Simulation summary

crystal, system, theory, remark, result
gas-phase silylation NiCp2 + SiH4 → Ni(SiH3)Cp + CpH, -, ωB97M-V//ωB97X-D3(BJ), -, Eckart-barrier tunneling enhancement factor at the highest saddle point at 100 °C 3.2; Eckart-barrier tunneling enhancement factor at the highest saddle point at 200 °C 2; Eckart-barrier tunneling enhancement factor at the highest saddle point at 300 °C 1.6; Eckart-barrier tunneling enhancement factor at the highest saddle point at 400 °C 1.4
the gas-phase ligand exchange In(CH3)3 + SiH2Cl2 → In(CH3)2Cl + SiH2ClCH3, -, ωB97M-V//ωB97X-D3(BJ), -, Eckart-barrier tunneling enhancement factor at the highest saddle point at 100 °C 1; Eckart-barrier tunneling enhancement factor at the highest saddle point at 200 °C 1; Eckart-barrier tunneling enhancement factor at the highest saddle point at 300 °C 1; Eckart-barrier tunneling enhancement factor at the highest saddle point at 400 °C 1
homogeneous gas-phase ligand metathesis PtCl2(CO)2 + SiH3N(CH3)2 → Pt(N(CH3)2)Cl(CO)2 + SiH3Cl, -, ωB97M-V//ωB97X-D3(BJ), -, Eckart-barrier tunneling enhancement factor at the highest saddle point at 100 °C 1; Eckart-barrier tunneling enhancement factor at the highest saddle point at 200 °C 1; Eckart-barrier tunneling enhancement factor at the highest saddle point at 300 °C 1; Eckart-barrier tunneling enhancement factor at the highest saddle point at 400 °C 1
the gas-phase protolysis SiH2Cl2 + HCOOH → SiH2ClOCHO + HCl, -, ωB97M-V//ωB97X-D3(BJ), -, Eckart-barrier tunneling enhancement factor at the highest saddle point at 100 °C 1; Eckart-barrier tunneling enhancement factor at the highest saddle point at 200 °C 1; Eckart-barrier tunneling enhancement factor at the highest saddle point at 300 °C 1; Eckart-barrier tunneling enhancement factor at the highest saddle point at 400 °C 1
the gas-phase abstraction TiBr4 + CH3 → TiBr3 + CH3Br, -, ωB97M-V//ωB97X-D3(BJ), -, Eckart-barrier tunneling enhancement factor at the highest saddle point at 100 °C 1.2; Eckart-barrier tunneling enhancement factor at the highest saddle point at 200 °C 1.1; Eckart-barrier tunneling enhancement factor at the highest saddle point at 300 °C 1.1; Eckart-barrier tunneling enhancement factor at the highest saddle point at 400 °C 1.1
gas-phase reaction Mo(CO)5 + Si(OH)2(OSiH3)2 → MoH(OSi(OH)(OSiH3)2)(CO)5, second reactant: a molecular model of a geminal silanol; surface modeled: silica, ωB97M-V//ωB97X-D3(BJ), -, Eckart-barrier tunneling enhancement factor at the highest saddle point at 100 °C 2.8; Eckart-barrier tunneling enhancement factor at the highest saddle point at 200 °C 1.8; Eckart-barrier tunneling enhancement factor at the highest saddle point at 300 °C 1.5; Eckart-barrier tunneling enhancement factor at the highest saddle point at 400 °C 1.3
gas-phase protolysis CoCp2 + N2H4 → Co(NH2NH)Cp + CpH, -, ωB97M-V//ωB97X-D3(BJ), -, Eckart-barrier tunneling enhancement factor at the highest saddle point at 100 °C 1.3; Eckart-barrier tunneling enhancement factor at the highest saddle point at 200 °C 1.2; Eckart-barrier tunneling enhancement factor at the highest saddle point at 300 °C 1.1; Eckart-barrier tunneling enhancement factor at the highest saddle point at 400 °C 1.1
ligand-exchange pathway from ZrCl4 + SiH(CH3)3 to ZrHCl3 + SiCl(CH3)3 in the gas phase, -, ωB97M-V//ωB97X-D3(BJ), -, Eckart-barrier tunneling enhancement factor at the highest saddle point at 100 °C 1; Eckart-barrier tunneling enhancement factor at the highest saddle point at 200 °C 1; Eckart-barrier tunneling enhancement factor at the highest saddle point at 300 °C 1; Eckart-barrier tunneling enhancement factor at the highest saddle point at 400 °C 1
gas-phase silylation Si(CH3)3(N(CH3)2) + Si2H6 → CH3Si(CH3)2SiH3 + SiH3N(CH3)2, -, ωB97M-V//ωB97X-D3(BJ), -, Eckart-barrier tunneling enhancement factor at the highest saddle point at 100 °C 1; Eckart-barrier tunneling enhancement factor at the highest saddle point at 200 °C 1; Eckart-barrier tunneling enhancement factor at the highest saddle point at 300 °C 1; Eckart-barrier tunneling enhancement factor at the highest saddle point at 400 °C 1
the gas-phase silylation Ta(CH3)3Cl2 + SiH4 → Ta(SiH3)(CH3)2Cl2 + CH4, -, ωB97M-V//ωB97X-D3(BJ), -, Eckart-barrier tunneling enhancement factor at the highest saddle point at 100 °C 1.9; Eckart-barrier tunneling enhancement factor at the highest saddle point at 200 °C 1.5; Eckart-barrier tunneling enhancement factor at the highest saddle point at 300 °C 1.3; Eckart-barrier tunneling enhancement factor at the highest saddle point at 400 °C 1.2
ligand-exchange pathway from MoCl4 + SiH2Cl2 to MoHCl3 + SiHCl3 in the gas phase, -, ωB97M-V//ωB97X-D3(BJ) (ωB97X-V for some structures), -, Eckart-barrier tunneling enhancement factor at the highest saddle point at 100 °C 1; Eckart-barrier tunneling enhancement factor at the highest saddle point at 200 °C 1; Eckart-barrier tunneling enhancement factor at the highest saddle point at 300 °C 1; Eckart-barrier tunneling enhancement factor at the highest saddle point at 400 °C 1
ligand-exchange pathway from MoO2Br2 + SiH2I2 to MoO2BrI + SiH2BrI in the gas phase, -, ωB97M-V//ωB97X-D3(BJ), -, Eckart-barrier tunneling enhancement factor at the highest saddle point at 100 °C 1; Eckart-barrier tunneling enhancement factor at the highest saddle point at 200 °C 1; Eckart-barrier tunneling enhancement factor at the highest saddle point at 300 °C 1; Eckart-barrier tunneling enhancement factor at the highest saddle point at 400 °C 1
the gas-phase ligand exchange HfI4 + Si2H6 → HfHI3 + SiH3SiH2I, -, ωB97M-V//ωB97X-D3(BJ), -, Eckart-barrier tunneling enhancement factor at the highest saddle point at 100 °C 1; Eckart-barrier tunneling enhancement factor at the highest saddle point at 200 °C 1; Eckart-barrier tunneling enhancement factor at the highest saddle point at 300 °C 1; Eckart-barrier tunneling enhancement factor at the highest saddle point at 400 °C 1
gas-phase silylation Si(CH3)3(N(CH3)2) + SiH4 → CH3N(CH3)Si(CH3)2SiH3 + CH4, -, ωB97M-V//ωB97X-D3(BJ), -, Eckart-barrier tunneling enhancement factor at the highest saddle point at 100 °C 2.1; Eckart-barrier tunneling enhancement factor at the highest saddle point at 200 °C 1.6; Eckart-barrier tunneling enhancement factor at the highest saddle point at 300 °C 1.3; Eckart-barrier tunneling enhancement factor at the highest saddle point at 400 °C 1.2
addition reaction MoO2Cl2 + HI → MoO(OH)Cl2I in the gas phase, -, ωB97M-V//ωB97X-D3(BJ), -, Eckart-barrier tunneling enhancement factor at the highest saddle point at 100 °C 2.2; Eckart-barrier tunneling enhancement factor at the highest saddle point at 200 °C 1.6; Eckart-barrier tunneling enhancement factor at the highest saddle point at 300 °C 1.4; Eckart-barrier tunneling enhancement factor at the highest saddle point at 400 °C 1.3
gas-phase protolysis Rh(cod)Cp + HCOOH → Rh(HCOO)(cod) + CpH, "cod: 1,5-cyclooctadiene", ωB97M-V//ωB97X-D3(BJ), -, Eckart-barrier tunneling enhancement factor at the highest saddle point at 100 °C 4.5; Eckart-barrier tunneling enhancement factor at the highest saddle point at 200 °C 2.5; Eckart-barrier tunneling enhancement factor at the highest saddle point at 300 °C 1.8; Eckart-barrier tunneling enhancement factor at the highest saddle point at 400 °C 1.6
gas-phase oxidative addition Pt(CH3)2(cod) + CH3OH → PtH(CH3O)(CH3)2(cod), "cod: 1,5-cyclooctadiene", ωB97M-V//ωB97X-D3(BJ), -, Eckart-barrier tunneling enhancement factor at the highest saddle point at 100 °C 1.7; Eckart-barrier tunneling enhancement factor at the highest saddle point at 200 °C 1.4; Eckart-barrier tunneling enhancement factor at the highest saddle point at 300 °C 1.2; Eckart-barrier tunneling enhancement factor at the highest saddle point at 400 °C 1.2
gas-phase reaction MoOF4 + Si(NH2)(OSiH3)3 → MoO(NHSi(OSiH3)3)F3 + HF, second reactant: a molecular model of an amino group on oxide; surface modeled: silicon oxynitride, ωB97M-V//ωB97X-D3(BJ), -, Eckart-barrier tunneling enhancement factor at the highest saddle point at 100 °C 1.3; Eckart-barrier tunneling enhancement factor at the highest saddle point at 200 °C 1.2; Eckart-barrier tunneling enhancement factor at the highest saddle point at 300 °C 1.1; Eckart-barrier tunneling enhancement factor at the highest saddle point at 400 °C 1.1
gas-phase ligand exchange SiH3N(CH3)2 + Al(N(CH3)2)3 → SiH2(N(CH3)2)2 + AlH(N(CH3)2)2, -, ωB97M-V//ωB97X-D3(BJ), -, Eckart-barrier tunneling enhancement factor at the highest saddle point at 100 °C 1; Eckart-barrier tunneling enhancement factor at the highest saddle point at 200 °C 1; Eckart-barrier tunneling enhancement factor at the highest saddle point at 300 °C 1; Eckart-barrier tunneling enhancement factor at the highest saddle point at 400 °C 1
the gas-phase reaction Zr(N(CH3)2)4 + SiH(NH2)3 → ZrH(N(CH3)2)3 + Si(NH2)3(N(CH3)2), second reactant: a molecular model of a hydride on nitride; surface modeled: silicon nitride, ωB97M-V//ωB97X-D3(BJ), "another of the model's groups binds in the highest saddle, which may lie too low", Eckart-barrier tunneling enhancement factor at the highest saddle point at 100 °C 1; Eckart-barrier tunneling enhancement factor at the highest saddle point at 200 °C 1; Eckart-barrier tunneling enhancement factor at the highest saddle point at 300 °C 1; Eckart-barrier tunneling enhancement factor at the highest saddle point at 400 °C 1
silyl-transfer reaction TiI4 + Si2Cl6 → Ti(SiCl3)I3 + SiCl3I in the gas phase, -, ωB97M-V//ωB97X-D3(BJ), -, Eckart-barrier tunneling enhancement factor at the highest saddle point at 100 °C 1; Eckart-barrier tunneling enhancement factor at the highest saddle point at 200 °C 1; Eckart-barrier tunneling enhancement factor at the highest saddle point at 300 °C 1; Eckart-barrier tunneling enhancement factor at the highest saddle point at 400 °C 1
gas-phase reaction SiCl(CH3)3 + N2H4 → SiCl(CH3)2(NHNH2) + CH4, -, ωB97M-V//ωB97X-D3(BJ), -, Eckart-barrier tunneling enhancement factor at the highest saddle point at 100 °C 3.5; Eckart-barrier tunneling enhancement factor at the highest saddle point at 200 °C 2; Eckart-barrier tunneling enhancement factor at the highest saddle point at 300 °C 1.6; Eckart-barrier tunneling enhancement factor at the highest saddle point at 400 °C 1.4
gas-phase reaction MoO2Br2 + Si(OH)(NH2)3 → MoO(OSi(NH2)3)(OH)Br2, second reactant: a molecular model of a silanol on nitride; surface modeled: silicon nitride, ωB97M-V//ωB97X-D3(BJ), "another of the model's groups binds in the highest saddle, which may lie too low", Eckart-barrier tunneling enhancement factor at the highest saddle point at 100 °C 1.9; Eckart-barrier tunneling enhancement factor at the highest saddle point at 200 °C 1.5; Eckart-barrier tunneling enhancement factor at the highest saddle point at 300 °C 1.3; Eckart-barrier tunneling enhancement factor at the highest saddle point at 400 °C 1.2
the gas-phase reaction CH3CH2SH + Si(NH2)(OSiH3)3 → NH3 + Si(OSiH3)3(SCH2CH3), second reactant: a molecular model of an amino group on oxide; surface modeled: silicon oxynitride, ωB97M-V//ωB97X-D3(BJ), -, Eckart-barrier tunneling enhancement factor at the highest saddle point at 100 °C 1; Eckart-barrier tunneling enhancement factor at the highest saddle point at 200 °C 1; Eckart-barrier tunneling enhancement factor at the highest saddle point at 300 °C 1; Eckart-barrier tunneling enhancement factor at the highest saddle point at 400 °C 1
ligand-exchange pathway from TiBr4 + Al(C2H5)3 to Ti(C2H5)Br3 + Al(C2H5)2Br in the gas phase, -, ωB97M-V//ωB97X-D3(BJ), -, Eckart-barrier tunneling enhancement factor at the highest saddle point at 100 °C 1; Eckart-barrier tunneling enhancement factor at the highest saddle point at 200 °C 1; Eckart-barrier tunneling enhancement factor at the highest saddle point at 300 °C 1; Eckart-barrier tunneling enhancement factor at the highest saddle point at 400 °C 1
the gas-phase oxidative addition RhCp + Si2H6 → Rh(SiH3)2Cp, -, ωB97M-V//ωB97X-D3(BJ), -, "κ(Eckart, 100 °C) at the highest triplet-path TS 1; κ(Eckart, 200 °C) at the highest triplet-path TS 1; κ(Eckart, 300 °C) at the highest triplet-path TS 1; κ(Eckart, 400 °C) at the highest triplet-path TS 1"
gas-phase oxidative addition of H2 to MoBr4 to form MoH2Br4, -, ωB97M-V//ωB97X-D3(BJ), -, Eckart tunnelling factor κ for the highest singlet-path TS at 100 °C 1; Eckart tunnelling factor κ for the highest singlet-path TS at 200 °C 1; Eckart tunnelling factor κ for the highest singlet-path TS at 300 °C 1; Eckart tunnelling factor κ for the highest singlet-path TS at 400 °C 1
ligand-exchange pathway from TaBr5 + Si2H6 to TaHBr4 + SiH3SiH2Br in the gas phase, -, ωB97M-V//ωB97X-D3(BJ), -, Eckart-barrier tunneling enhancement factor at the highest saddle point at 100 °C 1; Eckart-barrier tunneling enhancement factor at the highest saddle point at 200 °C 1; Eckart-barrier tunneling enhancement factor at the highest saddle point at 300 °C 1; Eckart-barrier tunneling enhancement factor at the highest saddle point at 400 °C 1
the gas-phase abstraction Cu(iPr-amd) + H → Cu(CH3CH(CH3)NC(CH2)NCH(CH3)CH3) + H2, "iPr-amd: N,N'-diisopropylacetamidinate", ωB97M-V//ωB97X-D3(BJ), -, Eckart-barrier tunneling enhancement factor at the highest saddle point at 100 °C 4.5; Eckart-barrier tunneling enhancement factor at the highest saddle point at 200 °C 2.5; Eckart-barrier tunneling enhancement factor at the highest saddle point at 300 °C 1.9; Eckart-barrier tunneling enhancement factor at the highest saddle point at 400 °C 1.6
gas-phase reaction WF6 + Si(OCH3)(OSiH3)3 → W(CH3O)F5 + SiF(OSiH3)3, second reactant: a molecular model of a methoxy group; surface modeled: silica, ωB97M-V//ωB97X-D3(BJ), -, Eckart-barrier tunneling enhancement factor at the highest saddle point at 100 °C 1; Eckart-barrier tunneling enhancement factor at the highest saddle point at 200 °C 1; Eckart-barrier tunneling enhancement factor at the highest saddle point at 300 °C 1; Eckart-barrier tunneling enhancement factor at the highest saddle point at 400 °C 1
gas-phase ligand exchange Pt(MeCp)(CH3)3 + BH3 → PtH(MeCp)(CH3)2 + BH2CH3, -, ωB97M-V//ωB97X-D3(BJ), -, Eckart-barrier tunneling enhancement factor at the highest saddle point at 100 °C 1; Eckart-barrier tunneling enhancement factor at the highest saddle point at 200 °C 1; Eckart-barrier tunneling enhancement factor at the highest saddle point at 300 °C 1; Eckart-barrier tunneling enhancement factor at the highest saddle point at 400 °C 1
gas-phase reaction Hf(CH3)2Cp2 + Si(NH2)4 → Hf(NHSi(NH2)3)(CH3)2Cp + CpH, second reactant: a molecular model of an amino group; surface modeled: silicon nitride, ωB97M-V//ωB97X-D3(BJ), "another of the model's groups binds in the highest saddle, which may lie too low", Eckart-barrier tunneling enhancement factor at the highest saddle point at 100 °C 5.9; Eckart-barrier tunneling enhancement factor at the highest saddle point at 200 °C 2.8; Eckart-barrier tunneling enhancement factor at the highest saddle point at 300 °C 1.9; Eckart-barrier tunneling enhancement factor at the highest saddle point at 400 °C 1.6